Crystal, Space group, Case, Functional, Result
KMg4SbBi2, "P4/mmm, no. 123", +1.6% uniaxial strain along [001], TM, energy relative to the unstrained structure 0.846 meV/atom; tension-positive uniaxial stress 0.584 GPa
ilmenite-type ZnGeO3, "R-3, no. 148", "+3% biaxial strain in the (11-20) plane, other dimensions held", PET-OMat-S (machine-learned potential), energy relative to the unstrained structure 18.29 meV/atom; mean in-plane normal stress in the tension-positive convention 8.488 GPa
greenockite (CdS), -, +4.5% biaxial strain in the (0001) plane, PET-MAD-S 1.6+D3(BJ) (machine-learned potential), energy relative to the unstrained structure 26.72 meV/atom; mean in-plane normal stress in the tension-positive convention 3.707 GPa
cubic antiperovskite Sr3NSb, -, -2% biaxial strain in the (001) plane, GAM, energy relative to the unstrained structure 8.508 meV/atom; mean in-plane normal stress in the tension-positive convention -2.077 GPa
Ag2ZnSiO4, "Pc, no. 7", +1% uniaxial strain along [001], PET-MAD-S 1.6 (machine-learned potential), energy relative to the unstrained structure 0.257 meV/atom; tension-positive uniaxial stress 0.600 GPa
10H-SiC, "P3m1, no. 156", +0.5% biaxial strain in the (10-10) plane, PET-OMat-S (machine-learned potential), energy relative to the unstrained structure 0.869 meV/atom; mean in-plane normal stress in the tension-positive convention 2.624 GPa
InAlN2, "I-42d, no. 122", "-1.5% uniaxial strain along [001], other dimensions held", AM05, energy relative to the unstrained structure 2.153 meV/atom; tension-positive uniaxial stress -3.321 GPa
Ba2Nb2O7, "C2/m, no. 12", -1.5% uniaxial strain along [010], PBEsol, energy relative to the unstrained structure 0.280 meV/atom; tension-positive uniaxial stress -0.291 GPa